| Compound | Space group | Method | E_form [eV/atom] |
|---|---|---|---|
| magnesium germanium nitride (MgGeN2) | P3m1 | vdW-DF-C09 | -0.6 |